Simulation summary

C$_6$H$_4$Cl$_2$N$_2$NiO (space group #13), at 300 K; r2SCAN+rVV10; median free path ℓ of the phonons that carry heat: 12 nm; median τ of heat-carrying phonons: 5.2 ps
ordered In$_{1.5}$Ga$_{0.5}$O$_3$ (space group #206), at 600 K; DFT (r2SCAN); median free path ℓ of the phonons that carry heat: 31 nm; v$_{median}$ of heat-carrying phonons: 3.1 km s⁻¹; median τ of heat-carrying phonons: 8.5 ps
CdC2O4 (space group P21/c), at 300 K; DFT (r2SCAN); median free path ℓ of the phonons that carry heat: 17 nm
CsVO$_3$ (cesium metavanadate) (space group #57), at 300 K; DFT (r2SCAN); median free path ℓ of the phonons that carry heat: 2.8 nm; median τ of heat-carrying phonons: 1.1 ps
Cs2LiLa(BO3)2 (space group Pbcm), at 300 K; DFT (r2SCAN); median free path ℓ of the phonons that carry heat: 5.5 nm; median τ of heat-carrying phonons: 3.8 ps
IrSb3 (space group Im-3), at 600 K; DFT (r2SCAN); median free path ℓ of the phonons that carry heat: 120 nm; v$_{median}$ of heat-carrying phonons: 2.4 km s⁻¹; median τ of heat-carrying phonons: 35 ps
quadruple perovskite Cu$_3$Fe$_4$O$_{12}$Pr, T = 300 K; r2SCAN+U; median free path ℓ of the phonons that carry heat: 97 nm; v$_{median}$ of heat-carrying phonons: 3.8 km s⁻¹; median τ of heat-carrying phonons: 26 ps
A-site-ordered perovskite SrCu$_3$Sn$_4$O$_{12}$, at 300 K; DFT (r2SCAN); median free path ℓ of the phonons that carry heat: 97 nm; v$_{median}$ of heat-carrying phonons: 3.5 km s⁻¹; median τ of heat-carrying phonons: 21 ps
Ba$_2$CaWN$_4$ (space group #70), at 300 K; DFT (r2SCAN); median free path ℓ of the phonons that carry heat: 1.4 nm; v$_{median}$ of heat-carrying phonons: 1.7 km s⁻¹; median τ of heat-carrying phonons: 1.3 ps
monoclinic Ga1 K1 O12 P4 (space group #12), evaluated at temperature T = 300 K; DFT (r2SCAN); median free path ℓ of the phonons that carry heat: 5.3 nm; v$_{median}$ of heat-carrying phonons: 2.4 km s⁻¹; median τ of heat-carrying phonons: 2.3 ps
KYBeF$_6$ (space group #11), at 300 K; DFT (r2SCAN); median free path ℓ of the phonons that carry heat: 2.5 nm; median τ of heat-carrying phonons: 1.1 ps
Y$_3$Sc$_2$Ga$_3$O$_{12}$ (YSGG) (space group #230), at 300 K; DFT (r2SCAN); median free path ℓ of the phonons that carry heat: 72 nm; v$_{median}$ of heat-carrying phonons: 3.7 km s⁻¹; median τ of heat-carrying phonons: 18 ps
quadruple perovskite calcium copper titanate, at 600 K; DFT (r2SCAN); median free path ℓ of the phonons that carry heat: 4.9 nm; median τ of heat-carrying phonons: 1.6 ps
monoclinic B3 K1 O9 Zn4 (space group #13), evaluated at temperature T = 300 K; DFT (r2SCAN); median free path ℓ of the phonons that carry heat: 5.9 nm; median τ of heat-carrying phonons: 2.9 ps
Ca$_2$SiF$_8$ (space group #12), at 300 K; DFT (r2SCAN); median free path ℓ of the phonons that carry heat: 7.4 nm
Rb$_2$LiLa(BO$_3$)$_2$ (space group #14), at 300 K; DFT (r2SCAN); median free path ℓ of the phonons that carry heat: 13 nm; median τ of heat-carrying phonons: 7.1 ps